crystal; case; theory; remark; result
water-induced Si–O bond scission in aqueous SiF3-OSiH3 (a molecular model of SiO2); associative path, 1 extra explicit water, pure water; LC-ωPBE-D3(BJ)/SMD//B3LYP-D4; "this method missed its lab check; no saddle was found, so a constrained structure stands in for it"; ΔG‡(TS1) vs. separated reactants (Si–O formation, 25 °C) 21.8 kJ mol⁻¹
the aqueous cleavage of the Si-O bond of Si(OH)3-OAs(OH)2 (a cluster model of arsenic-doped oxide) by H3PO4 with H3O⁺; 3 further explicit waters, etchant at 1 mol/L, its parts already together, associative path; r²SCAN-D4/SMD//B3LYP-D4; this method missed its lab check; "activation free energy ΔG‡ from the isolated reactants to TS1 at 25 °C (H transfer with formation of the Si-O bond) 40.1 kJ mol⁻¹; Gibbs free energy of the intermediate (adduct) relative to the separated reactants at 25 °C 30.0 kJ mol⁻¹; G(TS2) − ΣG(isolated reactants) for Si–O bond breaking with 2 H transfers at 25 °C 49.4 kJ mol⁻¹; relative Gibbs energy of the post-reaction complex (25 °C, separated reactants as zero) 4.8 kJ mol⁻¹"
the aqueous oxidation of the Si-Si bond of SiF3-SiH2PH2 (a cluster model of phosphorus-doped silicon) by HO2⁻; 3 further explicit waters, etchant at 1 mol/L, multistep oxidation; ωB97M-V/SMD//B3LYP-D4; "this method missed its lab check; no saddle was found, so a constrained structure stands in for it"; ΔG‡(TS1) vs. separated reactants (Si–O formation, 25 °C) 17.9 kJ mol⁻¹
the aqueous cleavage of the Ge-Ge bond of GeH(GeH3)2-GeH3 (a cluster model of germanium) by NH2O⁻; 3 further explicit waters, etchant at 1 mol/L, direct path with no adduct; LC-ωPBE-D3(BJ)/SMD//B3LYP-D4; "this method missed its lab check; no saddle was found, so a constrained structure stands in for it; in ωB97M-V/SMD it lies below a neighboring minimum, so is no barrier from that side"; ΔG‡ of the first step (concerted Ge–O formation and Ge–Ge cleavage) measured from the separated reactants at 25 °C 95.8 kJ mol⁻¹
HCl-induced splitting of Sc(OH)2(H2O)-NHSc(OH)2(H2O) (ScN model cluster) at its Sc–N bond under aqueous conditions; route starting with metal binding of the new group, in 1 M pre-associated etchant with 3 extra explicit solvent waters; r²SCAN-D4/SMD//B3LYP-D4; "this method missed its lab check; includes the metal's uptake of water; the metal may hold too few waters; forms with a further bridge, which can be much lower, were left out"; "ΔG‡(TS1) vs. separated reactants (Sc–Cl formation, 25 °C) -81.4 kJ mol⁻¹; relative Gibbs energy of the post-reaction complex (25 °C, separated reactants as zero) -176.3 kJ mol⁻¹"
the aqueous cleavage of the Si-C bond of SiF3-CH=CH2 (a cluster model of a low-k film, as made or after a plasma) by F⁻; 3 further explicit waters, etchant at 1 mol/L, associative path; LC-ωPBE-D3(BJ)/SMD//B3LYP-D4; "this method missed its lab check; no saddle was found, so a constrained structure stands in for it; in ωB97M-V/SMD it lies below a neighboring minimum, so is no barrier from that side"; ΔG‡(TS1) vs. separated reactants (Si–F formation, 25 °C) 31.7 kJ mol⁻¹
OH⁻-mediated Si-Si bond rupture of SiF3-SiH2BH3⁻ in aqueous solution, a cluster model of p-type (B-doped) Si; 3 additional explicit H₂O, etchant at 1 mol L⁻¹, associative reaction path; ωB97M-V/C-PCM//B3LYP-D4; "this method missed its lab check; no saddle was found, so a constrained structure stands in for it; continuum solvation is poor at so high a charge"; activation free energy ΔG‡ from the isolated reactants to TS1 at 25 °C (H transfer with formation of the Si-O bond) 45.6 kJ mol⁻¹
the aqueous cleavage of the Si-O bond of SiH2(GeH3)-OH (a cluster model of SiGe) by water (helped by H3PO4); 3 further explicit waters, etchant at 1 mol/L, associative path; ωB97M-V/C-PCM//B3LYP-D4; "this method missed its lab check; in ωB97M-V/SMD it lies below a neighboring minimum, so is no barrier from that side"; "activation free energy ΔG‡ from the isolated reactants to TS1 at 25 °C (H transfer with formation of the Si-O bond) 53.2 kJ mol⁻¹; Gibbs energy of the Si–O cleavage/H-transfer transition state TS2 at 25 °C relative to the reactants at infinite separation 57.4 kJ mol⁻¹"
the aqueous oxidation of the Ge-Ge bond of Ge(GeH3)(OH)2-GeH3 (a cluster model of germanium) by H2SO5; 3 further explicit waters, etchant at 1 mol/L, its parts already together, multistep oxidation; ωB97M-V/C-PCM//B3LYP-D4; "this method missed its lab check; no saddle was found, so a constrained structure stands in for it"; activation free energy ΔG‡ from the isolated reactants to TS1 at 25 °C (H transfer with formation of the Ge-O bond) 55.1 kJ mol⁻¹
the aqueous cleavage of the Si-N bond of SiF3-NHSi(CH3)3 (a cluster model of SiCN) by HF with H3O⁺; 3 further explicit waters, etchant at 1 mol/L, its parts already together, associative path; ωB97M-V/C-PCM//B3LYP-D4; "this method missed its lab check; no saddle was found, so a constrained structure stands in for it"; activation free energy ΔG‡ from the isolated reactants to TS1 at 25 °C (H transfer with formation of the Si-F bond) 39.5 kJ mol⁻¹
rupture of the Si–Br bond of the post-halogen-etch silicon model cluster Si(SiH3)3–Br by HF(aq); 6 additional explicit H₂O, etchant at 1 mol L⁻¹, associative reaction path; r²SCAN-D4/SMD//B3LYP-D4; "this method missed its lab check; no saddle was found, so a constrained structure stands in for it"; ΔG‡(TS1) vs. separated reactants (Si–F formation, 25 °C) 32.0 kJ mol⁻¹
the aqueous cleavage of the Si-O bond of SiF3-OSi(OH)3 (a cluster model of SiO2) by acid hydrolysis with H3O⁺; 6 further explicit waters, etchant at 1 mol/L, associative path; ωB97M-V/SMD//B3LYP-D4; "this method missed its lab check; no saddle was found, so a constrained structure stands in for it; probably too high, as the hydronium must stay beside the bond"; activation free energy ΔG‡ from the isolated reactants to TS1 at 25 °C (H transfer with formation of the Si-O bond) 36.0 kJ mol⁻¹
silicon–carbon bond rupture by HF together with a second HF in water for the Si(OH)F2–CH3 cluster representing a low-k organosilicate; associative route in 1 M pre-associated etchant with 3 extra explicit solvent waters; ωB97M-V/SMD//B3LYP-D4; "this method missed its lab check; a structure keeps a stray imaginary mode"; Gibbs energy of the first transition state relative to the separated reactants (2 Si-F bonds form and 3 H transfers, 25 °C) 132.0 kJ/mol
breaking of the Ge-Si bond in a cluster model of SiGe, GeH2F-SiH3, on reaction with HF2⁻ in the aqueous phase; 3 additional explicit H₂O, etchant at 1 mol L⁻¹, associative reaction path; LC-ωPBE-D3(BJ)/SMD//B3LYP-D4; "this method missed its lab check; no saddle was found, so a constrained structure stands in for it"; "activation free energy ΔG‡ from the isolated reactants to TS1 at 25 °C (H transfer with formation of the Ge-F bond) 31.8 kJ mol⁻¹; Gibbs free energy of TS2 (Ge–Si bond cleavage) relative to the separated reactants at 25 °C 168.3 kJ mol⁻¹"
H2PO4⁻-induced Si–O bond scission in Si(CH3)2(OH)–OSiH3 (low-k OSG cluster model) in aqueous solution; 3 additional explicit H₂O, etchant at 1 mol L⁻¹, associative reaction path; ωB97M-V/SMD//B3LYP-D4; "this method missed its lab check; in ωB97M-V/SMD it lies below a neighboring minimum, so is no barrier from that side"; activation free energy ΔG‡ from the isolated reactants to TS1 at 25 °C (H transfer with formation of the Si-O bond) 88.2 kJ mol⁻¹
H2SO4-induced splitting of Ga(OH)2(H2O)-NHGa(OH)2(H2O) (GaN model cluster) at its Ga–N bond under aqueous conditions; route starting with metal binding of the new group, in 1 M pre-associated etchant with 3 extra explicit solvent waters; PBE0-D3(BJ)/SMD//B3LYP-D4; "this method missed its lab check; includes the metal's uptake of water; the metal may hold too few waters; forms with a further bridge, which can be much lower, were left out"; "ΔG‡(TS1) vs. separated reactants (Ga–O formation, 25 °C) -26.5 kJ mol⁻¹; relative Gibbs energy of the post-reaction complex (25 °C, separated reactants as zero) -79.9 kJ mol⁻¹"
aqueous cleavage of the Si-Si bond of SiF-Si at a corner of a ten-atom cage cut from silicon and capped with H, as on a (111) face (a cluster model of silicon) by acid hydrolysis with H3O⁺; 3 additional explicit H₂O, etchant at 1 mol L⁻¹, associative reaction path; ωB97M-V/C-PCM//B3LYP-D4; "this method missed its lab check; probably too high, as the hydronium must stay beside the bond"; "activation free energy ΔG‡ from the isolated reactants to TS1 at 25 °C (H transfer with formation of the Si-O bond) 129.7 kJ mol⁻¹; G_rel of the 1st intermediate (adduct, T = 25 °C, referenced to separated reactants) 133.7 kJ mol⁻¹; ΔG(IM2) relative to isolated reactants (bond cleaved, new group on central atom, T = 25 °C) 193.2 kJ mol⁻¹; relative Gibbs energy of the post-reaction complex (25 °C, separated reactants as zero) -22.9 kJ mol⁻¹"
the aqueous cleavage of the Hf-O bond of Hf(OH)3-OHf(OH)3 (a cluster model of HfO2) by H3PO4; 1 further explicit water, etchant at 1 mol/L, a path on which the metal first binds the new group; ωB97M-V/C-PCM//B3LYP-D4; "this method missed its lab check; in ωB97M-V/SMD it lies below a neighboring minimum, so is no barrier from that side; includes the metal's uptake of water; the metal may hold too few waters; forms with a further bridge, which can be much lower, were left out"; ΔG‡(TS1) vs. separated reactants (Hf–O formation, 25 °C) -60.3 kJ mol⁻¹
aqueous cleavage of the Hf-N bond of Hf(NH2)3-NHHf(NH2)3 (a cluster model of a nitrogen-rich nitride of Hf) by H2O2 (keeping its O-O bond); extra explicit waters: 3, etchant: 1 M, path: new group binds to the metal first; ωB97M-V/SMD//B3LYP-D4; "this method missed its lab check; in ωB97M-V/SMD it lies below a neighboring minimum, so is no barrier from that side; includes the metal's uptake of water; the metal may hold too few waters; forms with a further bridge, which can be much lower, were left out"; ΔG‡(TS1) vs. separated reactants (Hf–O formation, 25 °C) -332.2 kJ mol⁻¹